Computed values

Formula	Space group	Case	Functional	Remark	Result
W2CoAg	Pmm2	-	mTASK	-	density of electronic states g(E) within roughly 0.2 eV on either side of the Fermi level 0.725 states/eV per atom; average band velocity magnitude at EF 3.575 10⁵ m/s
NbAuGa	P63/mmc	-	PBEsol	-	density of electronic states g(E) within roughly 0.2 eV on either side of the Fermi level 0.623 states/eV per atom; GH 74.91 GPa; modulus of elasticity (Hill average) 196.8 GPa; c11 296.5 GPa; c12 156.7 GPa; c13 112.3 GPa
Au7Ni2	P-31m	uniaxial [1-100] strain of -1.5%	r2SCAN	-	density of electronic states g(E) within roughly 0.2 eV on either side of the Fermi level 0.588 states/eV per atom; strain energy per atom 1.043 meV per atom; σ (uniaxial, tension positive) -1.379 GPa
Pb2SiGe2	Cm	+2% uniaxial strain along [100], other dimensions held	PBEsol	doubtful: the k-mesh, or the interpolation on it, may be too coarse	density of electronic states g(E) within roughly 0.2 eV on either side of the Fermi level 0.180 states/eV per atom